| Crystal | Symmetry | Functional | Result |
|---|---|---|---|
| AuGa8 | I4/mmm | r²SCAN | real part of the dielectric constant at a wavelength of 633 nm -52; imaginary part of the dielectric constant at a wavelength of 633 nm 25 |
| Mg2ZnSb2 | P3m1 | r²SCAN | elastic stiffness constant C11 92.3 GPa; elastic stiffness constant C12 37.0 GPa; elastic stiffness constant C13 23.8 GPa; elastic stiffness constant C33 86.7 GPa; elastic stiffness constant C44 12.7 GPa; elastic stiffness constant C14 -4.5 GPa |